1. Sr2MgBiP [Cmc21]: r²SCAN+rVV10 and r²SCAN largest shear thickness coupling k2 5.7 %, largest clamped film e31f 0.60 C/m², largest harvesting figure 2.4 GPa
2. Er2Be2GeO7 [P-421m]: DFT (r2SCAN) largest shear thickness coupling k2 0.8 %, largest clamped film e31f 0.33 C/m², largest harvesting figure 0.95 GPa
3. trigonal Ge$_3$SiO$_8$ [P3$_2$21]: DFT (r2SCAN) largest shear thickness coupling k2 5.2 %, largest clamped film e31f 0.38 C/m², largest harvesting figure 2.9 GPa
4. monoclinic HgAg$_2$GeTe$_3$S [Cm]: r²SCAN+rVV10 and r²SCAN largest shear thickness coupling k2 17.4 %, largest clamped film e31f 0.84 C/m², largest harvesting figure 4.8 GPa
5. monoclinic WO$_5$Te [Cc]: DFT (r2SCAN) largest shear thickness coupling k2 69.9 %, largest clamped film e31f 3.36 C/m², largest harvesting figure 28.7 GPa
6. monoclinic In$_4$P$_6$N$_{12}$S [Cm]: DFT (r2SCAN) largest shear thickness coupling k2 8.0 %, largest clamped film e31f 1.25 C/m², largest harvesting figure 11.2 GPa
7. YBi(AsO4)2 [I-4m2]: DFT (r2SCAN) largest shear thickness coupling k2 2.2 %, largest clamped film e31f 0.54 C/m², largest harvesting figure 2.1 GPa
8. tetragonal VZnAgO$_4$ [I$\bar{4}$]: DFT (r2SCAN) largest shear thickness coupling k2 5.8 %, largest clamped film e31f 0.41 C/m², largest harvesting figure 2.0 GPa
9. orthorhombic Ag$_2$SiTe$_2$Se [Cmc2$_1$]: r²SCAN+rVV10 and r²SCAN largest shear thickness coupling k2 1.0 %, largest clamped film e31f 0.12 C/m², largest harvesting figure 0.12 GPa
10. hexagonal CaSrAs$_2$ [P$\bar{6}$2m]: r²SCAN+rVV10 and r²SCAN largest shear thickness coupling k2 0.6 %, largest clamped film e31f 0.16 C/m², largest harvesting figure 0.29 GPa
11. orthorhombic potassium beryllium phosphate [Pna2$_1$]: DFT (r2SCAN) largest shear thickness coupling k2 2.6 %, largest clamped film e31f 0.33 C/m², largest harvesting figure 2.0 GPa
12. tetragonal PdB$_2$O$_4$ [I$\bar{4}$2d]: DFT (r2SCAN) largest shear thickness coupling k2 0.2 %, largest clamped film e31f 0.14 C/m², largest harvesting figure 0.36 GPa
13. CaSiN2 [I-42d]: DFT (r2SCAN) largest shear thickness coupling k2 19.3 %, largest clamped film e31f 2.73 C/m², largest harvesting figure 46.4 GPa
14. orthorhombic AlGa$_2$N$_3$ [Imm2]: DFT (r2SCAN) largest shear thickness coupling k2 1.2 %, largest clamped film e31f 0.44 C/m², largest harvesting figure 2.3 GPa
15. trigonal PdSrTeO$_6$ [P312]: DFT (r2SCAN) largest shear thickness coupling k2 1.7 %, largest clamped film e31f 0.45 C/m², largest harvesting figure 2.1 GPa
16. Ag2ZnSiS4 [Pc]: DFT (r2SCAN) largest shear thickness coupling k2 3.0 %, largest clamped film e31f 0.34 C/m², largest harvesting figure 1.5 GPa